Calculated properties

| Crystal | Symmetry | Case | Functional | Remark | Result |
|---|---|---|---|---|---|
| amorphous ZrO (atomic ratio Zr:O = 33.3:66.7) | - | point defect Fe(i), average over sites | HSE06 | this method failed its lab check; a learned potential made the glass | (4+/3+) transition level above the valence band 0.68 eV |
| Mg4ZrN4 (magnesium zirconium nitride) | P-1 | point defect O(N), most favourable growth environment for this defect, position 2i, (x, y, z) = (0.35, 0.34, 0.49) | r2SCAN with HSE06 band edges | further charges may be stable | defect formation energy ΔHD,q (q = 0, EF = EV) 0.60 eV |